Simulation summary

With HSE06 hybrid DFT, we obtain for the trigonal ordered Zr0.5Ti0.5As(11-20) surface in P-3m1, no. 164 (7.4 Å film) (remark: doubtful: it includes the strain energy of another functional's geometry) a γ_surf of 1.5 J/m².

Calculations on a neutral vacancy on the tungsten sublattice (V_W) (site 1 of 3) in monoclinic NbW3SSe7 in Pm, no. 6 (24-atom cell, from the pure elements) with rMS-RPBEl (remark: doubtful: it includes the strain energy of another functional's geometry) yield an E_f of 3.5 eV.

With HSE06 hybrid DFT, we obtain for CaCu3Si3GeO12 in R-3 a bulk modulus B of 267 GPa.

With r2SCAN+SOC, we obtain for tetragonal Y2PdGe2 in P4/mbm, no. 127 a volume per atom of 21 Å3/atom.

Calculations on a (010) film of YPd6Zn5 (about 12 Å thick ({110} on the underlying tetragonal axes), with Pt for the outermost Pd) with HSE06 hybrid DFT yield a computed E_g of 0.0 eV.

Calculations on the orthorhombic CrAs2(010) surface in Cmc21, no. 36 (17.0 Å film) with r2SCAN meta-GGA yield an average nearest-neighbor distance ⟨d_NN⟩ of 2.439 angstrom, a separation of the film's two opposite outermost atomic planes of 16.18 angstrom and a shortest interatomic distance d_min of 2.403 angstrom.

Calculations on the (10-10) surface of Pb2CdSe3 in P-3m1 (3.6 Å film) with HSE06 hybrid DFT yield an average nearest-neighbor distance ⟨d_NN⟩ of 2.706 angstrom, a separation of the film's two opposite outermost atomic planes of 2.446 angstrom and a shortest interatomic distance d_min of 2.648 angstrom.

With r2SCAN-L, we obtain for a sheet of ScTaS4 in P2/m (1 layer) (remark: doubtful: it includes the strain energy of another functional's geometry) a formation energy of -1.5 eV atom⁻¹.

Calculations on a neutral germanium-on-tin antisite defect (Ge_Sn) (next to 4 Ge) in triclinic Sn2Si5C2Ge5 in P1, no. 1 (28-atom cell) with HSE06 hybrid DFT yield a near-Fermi-level density of states (DOS, window half-width ≈ 0.4 eV) of 0.082 states/eV per atom.

With r2SCAN+D3(BJ)-ATM, we obtain for an iodine atom occupying a sulfur lattice site (I_S) (site 3 of 3) in monoclinic Cu2SnS3 (1 in 18) a total spin magnetic moment of the cell of 0.993 Bohr magnetons and a maximum local spin moment of 0.131 Bohr magnetons.

With r2SCAN meta-GGA, we obtain for a neutral vacancy on the carbon sublattice (V_C) (site 1 of 2) in monoclinic Hf4Ta2Al3C3 in C2/c, no. 15 (24-atom cell) an average outward breathing displacement of the defect's nearest neighbours of 0.054 angstrom and a largest atomic shift in the host crystal of 0.151 angstrom.

Calculations on a cadmium atom occupying an iron lattice site (Cd_Fe) in cubic perovskite SrFeO3 (1 in 7) with r2SCAN meta-GGA yield a length of lattice vector a of 3.872 angstrom, an average bond length at the dopant site (6 nearest neighbors) of 2.145 angstrom and a ΔV_atom/V_atom of 3.565 %.

With r2SCAN meta-GGA, we obtain for monoclinic Mg11ScB4N12 in Cm, no. 8 (close pair) (remark: doubtful) a pair interaction energy E_int (negative values indicate attraction) of -0.262 eV.

Calculations on the hexagonal CaAu3Zn3(0001) surface in P63/m, no. 176 (10.5 Å film) with PET-OMat-S (machine-learned potential) yield a γ_surf of 0.7 J/m².

Calculations on CdZnSiO4 in P2/m with DFT (PBEsol) yield an average distance from Cd to its 7 nearest neighbors of 2.358 angstrom.

Calculations on the cubic BaMg3(110) surface in Fm-3m, no. 225 (5.5 Å film) with vdW-DF-cx yield a work function φ of 1.2 eV.

With HSE12, we obtain for the (100) surface of Ag2Zn8Ga in C2/m (13.4 Å film) a near-Fermi-level density of states (DOS, window half-width ≈ 0.2 eV) of 0.238 states/eV per atom.

Calculations on a neutral vacancy on the germanium sublattice (V_Ge) (site 7 of 7) in orthorhombic Ge7C in Imm2, no. 44 (32-atom cell, Ge-rich) with r2SCAN meta-GGA (remark: doubtful) yield an E_f of 1.5 eV.

With r2SCAN meta-GGA, we obtain for tetragonal ScPt5As in P4/mmm, no. 123 a volume per atom of 16 Å3/atom.

With r2SCAN meta-GGA, we obtain for a neutral Ti vacancy (site 1 of 2) in Ti2GaGe3 in Amm2 (54-atom cell, from the pure elements) an E_f of 2.9 eV.

Calculations on the monoclinic Fe3Pt2Pd(001) surface in P2/m, no. 10 (19.6 Å film) with DFT (PBEsol) yield a near-Fermi-level density of states (DOS, window half-width ≈ 0.2 eV) of 0.779 states/eV per atom, a spin polarization P close to the Fermi level of -50.81 % and a maximum local spin moment of 3.005 Bohr magnetons.

With DFT (PBEsol), we obtain for the rhombohedral AgZn2Ga(11-20) surface in R3m, no. 160 (5.8 Å film) a near-Fermi-level density of states (DOS, window half-width ≈ 0.2 eV) of 0.272 states/eV per atom.

With DFT-LDA, we obtain for the monoclinic RbAgGaF6(100) surface in C2, no. 5 (5.7 Å film) a near-Fermi-level density of states (DOS, window half-width ≈ 0.2 eV) of 0.618 states/eV per atom.

Calculations on Hg substituting for Cd in CdP2 in Pna21 (1 in 8) with r2SCAN meta-GGA yield a length of lattice vector a of 9.923 angstrom, a b of 5.436 angstrom, a c-axis lattice parameter of 5.196 angstrom, an average bond length at the dopant site (4 nearest neighbors) of 2.588 angstrom and a ΔV_atom/V_atom of -0.155 %.

With r2SCAN+D3(BJ), we obtain for the tetragonal NaLaTiO4(100) surface in P4/nmm, no. 129 (9.4 Å film) a γ_surf of 1.2 J/m².

Calculations on the (10-10) surface of Hf6Si2P in P-62m (12.4 Å film) with DFT (PBEsol) yield a near-Fermi-level density of states (DOS, window half-width ≈ 0.2 eV) of 0.720 states/eV per atom.

Calculations on the tetragonal MgZn2SSe2(100) surface in I-4m2, no. 119 (7.9 Å film) with HSE03 yield an ionization potential (IP) of 6.5 eV.

Calculations on the monoclinic PdNi2Sn4(001) surface in C2/m, no. 12 (10.1 Å film) with DFT-LDA yield a near-Fermi-level density of states (DOS, window half-width ≈ 0.2 eV) of 0.596 states/eV per atom.

Calculations on Ge substituting for C in LiScC2O6 in R-3 (1 in 8) with HSE06 hybrid DFT yield a computed widest gap in the density of states around E_F of 5.460 eV and a computed energy gap between occupied and unoccupied states of 5.460 eV.

With r2SCAN meta-GGA, we obtain for tetragonal Cs2TiClBr5 in I4mm, no. 107 (remark: doubtful) a CBM effective mass of 2.34 m0.

Calculations on the tetragonal ordered Hf0.5Zr2.5In2(110) surface in P4/mmm, no. 123 (8.8 Å film) with r2SCAN+SOC (remark: doubtful: it includes the strain energy of another functional's geometry) yield a γ_surf of 1.5 J/m².

Calculations on the (001) surface of CsZnBr3 in C2/m (11.6 Å film) with DFT-LDA yield an ionization potential (IP) of 6.0 eV.